compound & space group & case & theory & remark & result & measured \\
\hline
YScO2(O2) & Cm & - & an independent-particle absorption spectrum (r²SCAN, shifted to HSE06's gap) & - & calculated absorption onset relative to the band gap 0.21 eV; birefringence at 589 nm 0.148; refractive index at a wavelength of 589 nm 1.99 & - \\
BaPbTeO$_{6}$ & P312 & (0001) facet & r2SCAN & - & ionization potential 4.67 eV & - \\
RbSm2CuS4 & Cmcm & - & HSE06 & - & HSE06 birefringence at 248 nm 0.506; refractive index n at 248 nm from the HSE06 band structure 2.48 & - \\
intermetallic Hg$_{2}$Cd & I4/mmm & - & r2SCAN & - & minimum optical phonon frequency at q = 0 47 cm^-1; highest zone-centre vibrational wavenumber excluding the longitudinal-optical (LO) shift 131 cm^-1 & - \\
Ag$_{3}$Ga$_{3}$SiSe$_{8}$ & P-4 & temperature: 300 & HSE06 & - & lattice thermal conductivity along the c axis at room temperature (BTE, HSE06) 1.03 W/m·K & - \\
Sr2MgWO6 & I4/m & gap: G0W0, wavelength: 365, thickness: 500 & r²SCAN with independent particles and G0W0's gap, at long wavelengths & - & long-wavelength refractive index (IPA) 2.00; static birefringence Δn (IPA) 0.007 & - \\
Ba$_{2}$Ca(BO$_{3}$)$_{2}$ & C2/m & - & HSE06 & - & calculated direct gap E$_{g}$^dir 5.90 eV; calculated SOC-corrected band gap 5.90 eV & - \\
ZrW2O8 & C2/m & - & r²SCAN+rVV10 & - & max. principal κ$_{L}$ (300 K, BTE, r2SCAN) 4.31 W/m·K & - \\
orthorhombic MgSiN$_{2}$ & - & - & HSE06 & - & HSE06 lattice thermal conductivity in the a direction at room temperature from the phonon BTE 53.64 W/m·K; κ$_{lat}$ along the b axis at room temperature from the phonon Boltzmann equation in HSE06 61.08 W/m·K; lattice thermal conductivity along the c axis at room temperature (BTE, HSE06) 60.85 W/m·K; mean free path above which phonons carry half of the heat at room temperature (Boltzmann transport, HSE06) 215.5 nm; directionally averaged lattice thermal conductivity κ$_{L}$ of the isotopically pure crystal at room temperature from the HSE06 phonon BTE 61.22 W/m·K; fraction of the scattering of heat-carrying phonons arising from four-phonon (4ph) processes in an HSE06 Boltzmann transport calculation at room temperature 2.1 % & thermal conductivity = 21.9 W/(m K) (ceramic), thermal conductivity = 23 W/(m K) (ceramic, 300 K) \\
HfGaGe & Cmcm & (021) surface & r2SCAN & - & workfunction 4.17 eV & - \\
AgO & P21/c & - & r2SCAN & - & max. principal κ$_{L}$ (300 K, BTE, r2SCAN) 8.30 W/m·K & - \\
zinc beryllium telluride ZnBeTe$_{2}$ & I-42d & - & r²SCAN+rVV10 & - & cell volume per atom 25.1 Å³/atom & - \\
Ge$_{3}$WO$_{6}$ & C2/c & - & a photodiode's simulation (drift-diffusion, with HSE06's gap and AMSET on r²SCAN's bands) & - & product of 3 dB bandwidth and QE 0.00 GHz & - \\
CsSbTeO6 & Imma & - & r²SCANh, of the electrons alone, at long wavelengths & - & Δn 0.005; refractive index (RI) 1.852 & - \\
intermetallic Ti$_{2}$PtGa & P4/mmm & - & r2SCAN & - & net magnetic moment μ 0.00 μB per atom & - \\
FeSi$_{4}$P$_{4}$ & P1 & temperature: 300 & Boltzmann equation in PET-MAD, on a structure that the potential relaxed and DFT didn't & - & off-diagonal share of the lattice thermal conductivity at room temperature in an MLIP-based BTE calculation 0.14 %; τ$_{4ph}$⁻¹/τ$_{tot}$⁻¹ for heat-carrying phonons at room temperature (machine-learned potential, Boltzmann equation) 2.5 %; phonon mean free path at 50% cumulative lattice thermal conductivity at room temperature (BTE, machine-learning potential) 182.3 nm; κ$_{ph}$(300 K) along a from Boltzmann transport with a machine-learned force field 53.12 W/m·K; MLIP-based phonon thermal conductivity in the b direction at room temperature from Boltzmann transport theory 53.51 W/m·K; c-axis lattice thermal conductivity at room temperature from the Boltzmann transport equation with a machine-learned potential 51.09 W/m·K & - \\
intermetallic Sr$_{2}$CuGa$_{7}$ & P4mm & - & r2SCAN & - & heat of formation -0.45 eV/atom & - \\
RhSbAs & P2$_{1}$/c & - & r2SCAN & - & density 8.40 g/cm^3; E$_{compound}$ − E$_{competing}$ phases -25 meV/atom; cohesive energy 4.16 eV/atom & density = 8.55 g/cm³ (arsenopyrite, 298 K) \\
CrVO4-type VPO$_{4}$ & - & temperature: 600 & Boltzmann equation in PET-OMat, on a structure that the potential relaxed and DFT didn't & without scattering by spins & mean phonon thermal conductivity κ$_{ph}$ at 600 K from the Peierls-Boltzmann equation with a learned interatomic potential 7.63 W/m·K; MLIP-BTE lattice thermal conductivity κ$_{L}$ in the best-conducting direction at 600 K 8.84 W/m·K; MLIP-BTE phonon thermal conductivity at 600 K, minimised over all directions 6.97 W/m·K; highest-to-lowest directional ratio of lattice thermal conductivity κ$_{l}$ at 600 K obtained by solving the BTE with a machine learning potential (MLP) 1.27; directionally averaged lattice thermal conductivity κ$_{L}$ of the isotopically pure crystal at 600 K from the phonon BTE with an ML potential 7.63 W/m·K; κ$_{ph}$(600 K) along a from Boltzmann transport with a machine-learned force field 8.84 W/m·K & - \\
SmCu2Ge2 & I4/mmm & - & r²SCAN, for the best-conducting or the mean polarisation & above a zero of ε1 at 0.93 eV that is too damped to count & lowest plasmon energy for the electric field along the most conductive direction or averaged over directions 15.77 eV & - \\
silver zinc gallium selenide AgZn$_{2}$GaSe$_{4}$ & I-42m & - & a model fitted to full electron-phonon transport (PBEsol, on bands fitted to HSE06's, with spin-orbit coupling) & - & maximum p-type power factor (direction-averaged, from a model fitted to full matrix elements) 11 μW/(cm K²) & - \\
intermetallic HgBi$_{2}$ & P-3m1 & - & r2SCAN & - & heat of formation 0.05 eV/atom & - \\
aluminum carbide Al$_{4}$C$_{3}$ & P6$_{3}$mc & - & HSE06 & - & net magnetic moment μ 0.00 μB per atom & - \\
B27-TiB & - & - & r2SCAN & - & density 4.60 g/cm^3; E$_{compound}$ − E$_{competing}$ phases -19 meV/atom; cohesive energy 6.31 eV/atom; density of states at the Fermi level 0.45 per eV per atom & density = 4.56 g/cm³ (orthorhombic, theoretical (X-ray) density), cohesive energy = 279 kcal/mol (298 K) \\